Relaxed structures from a DFT study of Cr substituting for Al at the Σ3 (111)[1-10] symmetric tilt grain boundary in CsCl-type RhAl

They can include metastable forms and reference structures, such as a clean host or a free molecule. Learned potentials proposed many of the starting structures, and made any amorphous part.

A periodic cell (Al63CrRh64, net moment 4.3 μB), relaxed in r2SCAN:
128
Lattice="11.9142 0 0 0 11.9142 0 0 0 11.9142" pbc="T T T"
Rh 5.961 0 0.001
Rh 8.929 0 0.001
Rh 5.962 2.978 0.001
Rh 8.93 2.978 0.001
Rh -0.001 5.962 0.001
Rh 2.977 5.962 0.001
Rh 5.957 5.958 0.001
Rh 8.934 5.958 0.001
Rh -0.001 8.931 0.001
Rh 2.977 8.931 0.001
Rh 5.957 8.934 0.001
Rh 8.934 8.934 0.001
Cr 1.488 1.489 1.49
Al 4.441 1.489 1.49
Al 7.445 1.489 1.49
Al 10.449 1.489 1.49
Al 1.489 4.441 1.49
Al 4.467 4.467 1.49
Al 7.445 4.466 1.49
Al 10.424 4.468 1.49
Al 1.488 7.446 1.49
Al 4.465 7.446 1.49
Al 7.445 7.446 1.49
Al 10.426 7.446 1.49
Al 4.467 10.425 1.49
Al 7.445 10.427 1.49
Al 10.424 10.425 1.49
Al 1.488 10.451 1.49
Rh 5.961 0 2.979
Rh 8.929 0 2.979
Rh 3 2.999 3.002
Rh 5.961 2.978 2.979
Rh 8.93 2.978 2.979
Rh 11.892 2.999 3.002
Rh -0.001 5.962 2.979
Rh 2.977 5.961 2.979
Rh 5.957 5.958 2.979
Rh 8.934 5.958 2.979
Rh 0 8.93 2.979
Rh 2.977 8.93 2.979
Rh 5.957 8.934 2.979
Rh 8.934 8.934 2.979
Rh 3 11.893 3.002
Rh 11.89 11.893 3.003
Al 1.488 1.489 4.444
Al 4.468 1.489 4.469
Al 7.445 1.489 4.467
Al 10.423 1.489 4.469
Al 1.488 4.468 4.469
Al 4.47 4.471 4.472
Al 7.446 4.466 4.467
Al 10.421 4.471 4.472
Al 1.488 7.446 4.466
Al 4.465 7.446 4.467
Al 7.445 7.446 4.468
Al 10.426 7.446 4.467
Al 1.488 10.425 4.469
Al 4.47 10.421 4.472
Al 7.445 10.426 4.467
Al 10.421 10.421 4.471
Rh -0.001 0 5.963
Rh 2.978 0 5.963
Rh 5.957 0 5.959
Rh 8.934 0 5.959
Rh -0.001 2.978 5.963
Rh 2.978 2.978 5.963
Rh 5.958 2.978 5.959
Rh 8.934 2.978 5.959
Rh 0 5.958 5.959
Rh 2.977 5.958 5.959
Rh 5.956 5.957 5.958
Rh 8.935 5.957 5.958
Rh 0 8.934 5.959
Rh 2.977 8.934 5.959
Rh 5.956 8.935 5.958
Rh 8.935 8.935 5.958
Al 1.488 1.489 7.447
Al 4.465 1.489 7.447
Al 7.445 1.489 7.447
Al 10.426 1.489 7.447
Al 1.488 4.466 7.447
Al 4.465 4.466 7.447
Al 7.445 4.467 7.447
Al 10.425 4.466 7.447
Al 1.488 7.446 7.447
Al 4.466 7.446 7.447
Al 7.445 7.446 7.447
Al 10.424 7.446 7.447
Al 1.488 10.427 7.447
Al 4.465 10.426 7.447
Al 7.445 10.425 7.447
Al 10.426 10.426 7.447
Rh -0.001 0 8.931
Rh 2.978 0 8.931
Rh 5.957 0 8.935
Rh 8.933 0 8.935
Rh -0.001 2.978 8.931
Rh 2.978 2.978 8.931
Rh 5.957 2.978 8.935
Rh 8.933 2.978 8.935
Rh 0 5.958 8.935
Rh 2.977 5.958 8.935
Rh 5.956 5.957 8.936
Rh 8.935 5.957 8.936
Rh 0 8.934 8.935
Rh 2.977 8.934 8.935
Rh 5.956 8.935 8.936
Rh 8.934 8.936 8.936
Al 1.488 1.489 10.45
Al 4.468 1.489 10.425
Al 7.445 1.489 10.427
Al 10.423 1.489 10.425
Al 1.488 4.468 10.425
Al 4.47 4.471 10.422
Al 7.445 4.466 10.427
Al 10.421 4.471 10.422
Al 1.488 7.447 10.428
Al 4.465 7.446 10.427
Al 7.445 7.446 10.426
Al 10.426 7.446 10.427
Al 1.488 10.425 10.425
Al 4.47 10.421 10.422
Al 7.445 10.426 10.427
Al 10.421 10.421 10.422
Rh 3 3 11.891
Rh 11.89 3 11.892
Rh 2.999 11.893 11.892
Rh 11.89 11.893 11.891

A periodic cell (Al55CrRh56, net moment 4 μB), relaxed in r2SCAN with the first 20 atoms held:
112
Lattice="8.4246 0 0 4.2123 7.2959 0 0 0 24.8671" pbc="T T T"
Rh 2.106 1.216 0
Rh 6.318 1.216 0
Rh 4.212 4.864 0
Rh 8.425 4.864 0
Al 0 0 1.223
Al 4.212 0 1.223
Al 2.106 3.648 1.223
Al 6.318 3.648 1.223
Rh 4.212 2.432 1.934
Rh 8.425 2.432 1.934
Rh 6.318 6.08 1.934
Rh 10.531 6.08 1.934
Rh 4.212 2.432 22.933
Rh 8.425 2.432 22.933
Rh 6.318 6.08 22.933
Rh 10.531 6.08 22.933
Al 0 0 23.644
Al 4.212 0 23.644
Al 2.106 3.648 23.644
Al 6.318 3.648 23.644
Al 2.106 1.216 2.713
Al 6.318 1.216 2.713
Al 4.212 4.863 2.713
Al 8.424 4.863 2.711
Rh 2.105 3.648 3.677
Rh 6.319 3.648 3.676
Rh 4.212 7.295 3.675
Rh 8.425 7.294 3.676
Al 4.212 2.431 4.479
Al 8.425 2.43 4.481
Al 6.318 6.079 4.481
Al 10.531 6.079 4.481
Rh 2.104 1.213 5.355
Rh 6.32 1.213 5.355
Rh 4.212 4.865 5.355
Rh 8.425 4.863 5.356
Al 2.107 3.644 6.218
Al 6.318 3.644 6.218
Al 4.212 7.293 6.22
Al 8.425 7.295 6.219
Rh 4.213 2.429 7.062
Rh 8.425 2.424 7.066
Rh 6.315 6.078 7.066
Rh 10.534 6.078 7.066
Al 2.12 1.219 7.972
Al 6.305 1.219 7.972
Al 4.212 4.844 7.973
Al 8.424 4.859 7.956
Rh 6.345 3.659 8.748
Rh 10.504 3.659 8.748
Rh 4.212 7.291 8.748
Rh 8.425 7.26 8.75
Cr 4.212 2.427 9.738
Al 8.425 2.431 9.723
Al 6.322 6.072 9.723
Al 10.527 6.072 9.723
Rh 2.069 1.19 10.525
Rh 6.355 1.189 10.525
Rh 4.213 4.9 10.525
Rh 8.425 4.858 10.535
Al 4.212 0.022 11.201
Al 2.13 3.629 11.201
Al 6.294 3.629 11.2
Al 4.212 7.291 11.216
Rh 4.212 2.429 12.467
Rh 8.425 2.437 12.454
Rh 6.322 6.076 12.454
Rh 10.527 6.076 12.454
Al 6.322 3.644 13.651
Al 10.526 3.644 13.651
Al 4.212 7.289 13.658
Al 8.424 7.285 13.651
Rh 2.107 1.211 14.37
Rh 6.316 1.211 14.37
Rh 4.212 4.856 14.369
Rh 8.424 4.858 14.372
Al 8.424 2.425 15.144
Al 6.317 6.074 15.145
Al 10.531 6.074 15.145
Al 4.212 2.426 15.154
Rh 2.105 3.643 16.111
Rh 6.319 3.643 16.111
Rh 4.212 7.29 16.113
Rh 8.424 7.29 16.112
Al 2.106 1.211 16.913
Al 6.318 1.211 16.913
Al 4.212 4.859 16.913
Al 8.424 4.859 16.915
Rh 4.212 2.428 17.794
Rh 8.424 2.428 17.793
Rh 6.318 6.076 17.793
Rh 10.531 6.076 17.793
Al 2.106 3.645 18.65
Al 6.318 3.645 18.65
Al 4.212 7.293 18.651
Al 8.424 7.293 18.651
Rh 2.106 1.214 19.508
Rh 6.318 1.214 19.508
Rh 4.212 4.862 19.508
Rh 8.424 4.862 19.509
Al 4.212 2.43 20.389
Al 8.424 2.43 20.388
Al 6.318 6.078 20.388
Al 10.531 6.079 20.388
Rh 2.106 3.647 21.19
Rh 6.318 3.647 21.19
Rh 4.212 7.295 21.19
Rh 8.424 7.295 21.19
Al 2.106 1.215 22.157
Al 6.319 1.216 22.158
Al 4.212 4.864 22.157
Al 8.425 4.864 22.157

A periodic cell (Al55CrRh56, net moment 4.1 μB), relaxed in r2SCAN with the first 20 atoms held:
112
Lattice="8.4246 0 0 4.2123 7.2959 0 0 0 24.8671" pbc="T T T"
Rh 2.106 1.216 0
Rh 6.318 1.216 0
Rh 4.212 4.864 0
Rh 8.425 4.864 0
Al 0 0 1.223
Al 4.212 0 1.223
Al 2.106 3.648 1.223
Al 6.318 3.648 1.223
Rh 4.212 2.432 1.934
Rh 8.425 2.432 1.934
Rh 6.318 6.08 1.934
Rh 10.531 6.08 1.934
Rh 4.212 2.432 22.933
Rh 8.425 2.432 22.933
Rh 6.318 6.08 22.933
Rh 10.531 6.08 22.933
Al 0 0 23.644
Al 4.212 0 23.644
Al 2.106 3.648 23.644
Al 6.318 3.648 23.644
Al 2.106 1.216 2.712
Al 6.318 1.216 2.712
Al 4.212 4.864 2.712
Al 8.424 4.864 2.711
Rh 0 -0.001 3.677
Rh 2.106 3.648 3.676
Rh 6.319 3.648 3.676
Rh 8.424 7.295 3.676
Al 4.212 2.431 4.479
Al 8.425 2.431 4.481
Al 6.318 6.079 4.481
Al 10.531 6.079 4.481
Rh 2.107 1.215 5.357
Rh 6.317 1.215 5.357
Rh 4.212 4.861 5.357
Rh 8.425 4.863 5.354
Al 2.106 3.646 6.217
Al 6.319 3.646 6.217
Al 4.212 7.294 6.217
Al 8.425 7.293 6.217
Rh 4.212 2.429 7.071
Rh 8.424 2.432 7.068
Rh 6.321 6.075 7.069
Rh 10.528 6.075 7.069
Al 2.106 1.212 7.957
Al 6.319 1.211 7.957
Al 4.212 4.861 7.958
Al 8.425 4.86 7.954
Rh 6.324 3.647 8.75
Rh 10.525 3.647 8.75
Rh 4.212 7.292 8.729
Rh 8.424 7.285 8.75
Al 4.212 2.427 9.707
Al 8.425 2.406 9.745
Al 6.299 6.086 9.745
Al 10.55 6.086 9.745
Rh 2.132 1.226 10.493
Rh 6.293 1.226 10.493
Rh 4.212 4.83 10.495
Rh 8.425 4.859 10.492
Al 2.105 3.643 11.213
Al 6.319 3.643 11.213
Al 8.424 7.291 11.213
Cr 4.212 7.292 11.285
Rh 4.212 2.431 12.444
Rh 8.425 2.511 12.451
Rh 6.39 6.037 12.453
Rh 10.458 6.037 12.453
Al 6.321 3.644 13.656
Al 10.527 3.644 13.655
Al 4.212 7.288 13.659
Al 8.424 7.285 13.656
Rh 2.103 1.208 14.36
Rh 6.32 1.208 14.36
Rh 4.212 4.861 14.361
Rh 8.424 4.858 14.399
Al 4.212 2.426 15.137
Al 8.424 2.427 15.143
Al 6.319 6.073 15.144
Al 10.529 6.073 15.144
Rh 2.109 3.64 16.116
Rh 6.314 3.64 16.116
Rh 4.212 7.291 16.112
Rh 8.424 7.295 16.116
Al 2.107 1.212 16.909
Al 6.317 1.212 16.909
Al 4.212 4.858 16.909
Al 8.424 4.859 16.921
Rh 4.212 2.428 17.795
Rh 8.424 2.426 17.795
Rh 6.316 6.077 17.796
Rh 10.532 6.077 17.796
Al 2.106 3.644 18.651
Al 6.317 3.644 18.651
Al 4.212 7.293 18.651
Al 8.424 7.294 18.651
Rh 2.106 1.214 19.508
Rh 6.318 1.214 19.508
Rh 4.212 4.862 19.509
Rh 8.424 4.862 19.509
Al 4.212 2.431 20.387
Al 8.424 2.43 20.388
Al 6.318 6.079 20.388
Al 10.531 6.079 20.388
Rh 2.106 3.647 21.19
Rh 6.318 3.647 21.19
Rh 4.212 7.295 21.19
Rh 8.424 7.295 21.19
Al 2.106 1.216 22.156
Al 6.318 1.216 22.157
Al 4.212 4.864 22.156
Al 8.424 4.864 22.158

A slab (Al55CrRh56, net moment 2.5 μB), relaxed in r2SCAN with the first 20 atoms held:
112
Lattice="8.4246 0 0 4.2123 7.2959 0 0 0 36.31" pbc="T T F"
Rh 4.208 2.438 16.63
Rh 8.42 2.438 16.63
Rh 6.314 6.086 16.63
Rh 10.526 6.086 16.63
Al 4.208 0.006 17.323
Al 8.421 0.006 17.323
Al 6.314 3.654 17.323
Al 10.527 3.654 17.323
Rh 2.102 1.222 18.542
Rh 6.314 1.222 18.542
Rh 4.208 4.87 18.542
Rh 8.42 4.87 18.542
Al 4.208 0.006 19.759
Al 8.421 0.006 19.759
Al 6.314 3.654 19.759
Al 10.527 3.654 19.759
Rh 4.208 2.438 20.448
Rh 8.42 2.438 20.448
Rh 6.314 6.086 20.448
Rh 10.526 6.086 20.448
Rh 4.208 2.437 6.5
Rh 8.421 2.437 6.5
Rh 6.314 6.085 6.5
Rh 10.527 6.085 6.5
Al 4.208 0.006 7.134
Al 8.42 0.006 7.134
Al 6.314 3.654 7.134
Al 10.527 3.654 7.134
Rh 2.102 1.222 8.092
Rh 6.314 1.222 8.092
Rh 4.208 4.87 8.092
Rh 8.421 4.87 8.092
Al 4.208 2.438 8.888
Al 8.421 2.438 8.888
Al 6.314 6.086 8.888
Al 10.527 6.086 8.888
Rh 4.208 0.006 9.799
Rh 8.42 0.006 9.799
Rh 6.314 3.654 9.799
Rh 10.527 3.654 9.799
Al 2.102 1.221 10.591
Al 6.314 1.221 10.591
Al 4.208 4.869 10.591
Al 8.42 4.869 10.591
Rh 4.208 2.438 11.499
Rh 8.42 2.438 11.499
Rh 6.314 6.086 11.499
Rh 10.527 6.086 11.499
Al 4.208 0.005 12.319
Al 8.42 0.005 12.32
Al 6.314 3.653 12.319
Al 10.526 3.653 12.319
Rh 2.102 1.222 13.198
Rh 6.314 1.222 13.198
Rh 4.208 4.869 13.198
Rh 8.42 4.87 13.198
Al 4.208 2.437 14.073
Al 8.42 2.437 14.073
Al 6.314 6.085 14.073
Al 10.526 6.085 14.073
Rh 4.208 0.005 14.877
Rh 8.42 0.005 14.877
Rh 6.314 3.653 14.877
Rh 10.526 3.653 14.877
Al 2.102 1.222 15.834
Al 6.314 1.222 15.834
Al 4.208 4.87 15.834
Al 8.42 4.869 15.833
Al 2.102 1.222 21.247
Al 6.313 1.222 21.247
Al 4.208 4.869 21.247
Al 8.42 4.869 21.247
Rh 4.208 0.005 22.2
Rh 8.42 0.005 22.2
Rh 6.314 3.652 22.201
Rh 10.527 3.652 22.201
Al 4.208 2.437 23.026
Al 8.42 2.437 23.01
Al 6.314 6.084 23.01
Al 10.526 6.084 23.01
Rh 2.101 1.22 23.873
Rh 6.314 1.22 23.873
Rh 4.208 4.87 23.873
Rh 8.42 4.869 23.875
Al 4.208 0.009 24.755
Al 8.42 0.004 24.756
Al 2.106 3.649 24.754
Al 6.309 3.649 24.754
Rh 4.208 2.436 25.606
Rh 8.42 2.433 25.579
Rh 6.312 6.085 25.579
Rh 10.528 6.085 25.579
Al 2.116 1.228 26.478
Al 6.3 1.228 26.478
Al 4.208 4.852 26.479
Al 8.42 4.867 26.469
Rh 8.42 0.004 27.267
Rh 6.324 3.658 27.259
Rh 10.516 3.658 27.259
Rh 8.42 7.289 27.261
Al 8.42 2.448 28.276
Al 6.324 6.077 28.275
Al 10.516 6.077 28.275
Cr 4.208 2.436 28.515
Rh 2.05 1.19 28.955
Rh 6.365 1.19 28.955
Rh 4.208 4.925 28.956
Rh 8.42 4.868 28.967
Al 4.208 0.017 29.793
Al 8.42 0.004 29.82
Al 2.114 3.643 29.793
Al 6.302 3.643 29.793

A slab (Al55CrRh56, net moment 3.3 μB), relaxed in r2SCAN with the first 20 atoms held:
112
Lattice="8.4246 0 0 4.2123 7.2959 0 0 0 36.31" pbc="T T F"
Rh 4.208 2.438 16.63
Rh 8.42 2.438 16.63
Rh 6.314 6.086 16.63
Rh 10.526 6.086 16.63
Al 4.208 0.006 17.323
Al 8.421 0.006 17.323
Al 6.314 3.654 17.323
Al 10.527 3.654 17.323
Rh 2.102 1.222 18.542
Rh 6.314 1.222 18.542
Rh 4.208 4.87 18.542
Rh 8.42 4.87 18.542
Al 4.208 0.006 19.759
Al 8.421 0.006 19.759
Al 6.314 3.654 19.759
Al 10.527 3.654 19.759
Rh 4.208 2.438 20.448
Rh 8.42 2.438 20.448
Rh 6.314 6.086 20.448
Rh 10.526 6.086 20.448
Rh 4.208 2.437 6.5
Rh 8.42 2.437 6.5
Rh 6.314 6.085 6.5
Rh 10.526 6.085 6.5
Al 4.208 0.006 7.134
Al 8.42 0.006 7.134
Al 6.314 3.654 7.134
Al 10.526 3.654 7.134
Rh 2.102 1.222 8.091
Rh 6.314 1.222 8.091
Rh 4.208 4.87 8.091
Rh 8.42 4.87 8.091
Al 4.208 2.438 8.887
Al 8.42 2.438 8.887
Al 6.314 6.086 8.887
Al 10.526 6.086 8.887
Rh 4.208 0.006 9.799
Rh 8.42 0.006 9.799
Rh 6.314 3.654 9.799
Rh 10.526 3.654 9.799
Al 2.102 1.221 10.591
Al 6.314 1.221 10.591
Al 4.208 4.869 10.591
Al 8.42 4.869 10.591
Rh 4.208 2.438 11.499
Rh 8.42 2.438 11.499
Rh 6.314 6.086 11.499
Rh 10.526 6.086 11.499
Al 4.208 0.005 12.319
Al 8.42 0.005 12.319
Al 6.314 3.653 12.319
Al 10.526 3.653 12.319
Rh 2.102 1.222 13.198
Rh 6.314 1.222 13.198
Rh 4.208 4.87 13.198
Rh 8.42 4.87 13.198
Al 4.208 2.437 14.073
Al 8.42 2.437 14.073
Al 6.314 6.085 14.073
Al 10.526 6.085 14.073
Rh 4.208 0.005 14.877
Rh 8.42 0.005 14.877
Rh 6.314 3.653 14.877
Rh 10.526 3.653 14.877
Al 2.102 1.222 15.833
Al 6.314 1.222 15.833
Al 4.208 4.87 15.833
Al 8.42 4.87 15.833
Al 2.101 1.221 21.246
Al 6.315 1.221 21.246
Al 4.208 4.87 21.246
Al 8.42 4.869 21.248
Rh 4.208 0.005 22.201
Rh 8.42 0.005 22.205
Rh 6.314 3.653 22.201
Rh 10.526 3.653 22.201
Al 4.208 2.437 23.012
Al 8.42 2.436 23.012
Al 6.313 6.085 23.012
Al 10.527 6.085 23.012
Rh 2.1 1.22 23.876
Rh 6.316 1.22 23.876
Rh 4.208 4.871 23.876
Rh 8.42 4.869 23.878
Al 4.208 0.005 24.749
Al 6.313 3.652 24.749
Al 10.527 3.652 24.749
Al 8.42 0.004 24.778
Rh 4.208 2.437 25.586
Rh 8.42 2.441 25.588
Rh 6.317 6.082 25.589
Rh 10.523 6.082 25.588
Al 2.099 1.218 26.47
Al 6.317 1.218 26.47
Al 4.208 4.872 26.47
Al 8.42 4.868 26.485
Rh 8.42 0.005 27.293
Rh 6.318 3.655 27.256
Rh 10.522 3.655 27.256
Rh 8.42 7.295 27.254
Al 4.208 2.436 28.289
Al 8.42 2.416 28.302
Al 6.296 6.095 28.303
Al 10.544 6.095 28.303
Rh 2.123 1.234 28.949
Rh 6.292 1.234 28.949
Rh 4.208 4.842 28.951
Rh 8.42 4.869 28.985
Al 4.208 0.006 29.793
Al 6.313 3.65 29.794
Al 10.527 3.65 29.794
Cr 8.42 0.003 30.049

A slab (Al55CrRh56, net moment 2.9 μB), relaxed in r2SCAN with the first 20 atoms held:
112
Lattice="8.4246 0 0 4.2123 7.2959 0 0 0 36.31" pbc="T T F"
Rh 4.208 2.438 16.63
Rh 8.42 2.438 16.63
Rh 6.314 6.086 16.63
Rh 10.526 6.086 16.63
Al 4.208 0.006 17.323
Al 8.421 0.006 17.323
Al 6.314 3.654 17.323
Al 10.527 3.654 17.323
Rh 2.102 1.222 18.542
Rh 6.314 1.222 18.542
Rh 4.208 4.87 18.542
Rh 8.42 4.87 18.542
Al 4.208 0.006 19.759
Al 8.421 0.006 19.759
Al 6.314 3.654 19.759
Al 10.527 3.654 19.759
Rh 4.208 2.438 20.448
Rh 8.42 2.438 20.448
Rh 6.314 6.086 20.448
Rh 10.526 6.086 20.448
Rh 4.208 2.438 6.481
Rh 8.42 2.435 6.501
Rh 6.312 6.086 6.501
Rh 10.529 6.086 6.501
Al 4.208 0.009 7.139
Al 8.42 0.006 7.106
Al 6.311 3.652 7.138
Al 10.529 3.652 7.138
Rh 2.094 1.217 8.073
Rh 6.321 1.217 8.073
Rh 4.208 4.878 8.073
Rh 8.42 4.87 8.099
Cr 4.208 2.438 8.848
Al 8.42 2.435 8.89
Al 6.312 6.087 8.89
Al 10.528 6.087 8.89
Rh 8.42 0.005 9.795
Rh 6.322 3.658 9.793
Rh 10.518 3.658 9.793
Rh 8.42 7.292 9.793
Al 2.116 1.229 10.58
Al 6.3 1.229 10.58
Al 4.208 4.852 10.58
Al 8.42 4.869 10.604
Rh 4.208 2.437 11.517
Rh 8.42 2.435 11.5
Rh 6.312 6.087 11.5
Rh 10.528 6.087 11.5
Al 4.208 0.006 12.317
Al 8.42 0.005 12.316
Al 6.313 3.652 12.317
Al 10.528 3.652 12.317
Rh 2.099 1.22 13.201
Rh 6.317 1.22 13.201
Rh 4.208 4.872 13.201
Rh 8.42 4.869 13.201
Al 4.208 2.437 14.078
Al 8.42 2.436 14.073
Al 6.313 6.085 14.072
Al 10.527 6.085 14.072
Rh 4.208 0.004 14.877
Rh 8.42 0.005 14.879
Rh 6.315 3.654 14.877
Rh 10.526 3.654 14.877
Al 2.101 1.221 15.832
Al 6.314 1.221 15.833
Al 4.208 4.87 15.832
Al 8.42 4.869 15.835
Al 2.102 1.222 21.247
Al 6.314 1.222 21.247
Al 4.208 4.87 21.247
Al 8.42 4.87 21.247
Rh 4.208 0.005 22.202
Rh 8.42 0.005 22.201
Rh 6.314 3.654 22.202
Rh 10.526 3.654 22.202
Al 4.208 2.438 23.013
Al 8.42 2.438 23.013
Al 6.314 6.085 23.013
Al 10.526 6.085 23.013
Rh 2.102 1.222 23.878
Rh 6.314 1.222 23.878
Rh 4.208 4.87 23.878
Rh 8.42 4.87 23.878
Al 4.208 0.006 24.754
Al 8.42 0.006 24.754
Al 6.314 3.654 24.754
Al 10.526 3.654 24.754
Rh 4.208 2.438 25.588
Rh 8.42 2.438 25.588
Rh 6.314 6.086 25.588
Rh 10.526 6.086 25.588
Al 2.102 1.222 26.476
Al 6.314 1.222 26.476
Al 4.208 4.87 26.476
Al 8.42 4.87 26.476
Rh 4.208 0.007 27.26
Rh 8.42 0.007 27.26
Rh 6.314 3.655 27.26
Rh 10.526 3.655 27.26
Al 4.208 2.439 28.317
Al 8.42 2.439 28.317
Al 6.314 6.087 28.316
Al 10.526 6.087 28.317
Rh 2.102 1.223 28.96
Rh 6.314 1.223 28.96
Rh 4.208 4.871 28.96
Rh 8.42 4.871 28.96
Al 4.208 0.006 29.819
Al 8.42 0.006 29.819
Al 6.314 3.654 29.819
Al 10.526 3.654 29.819
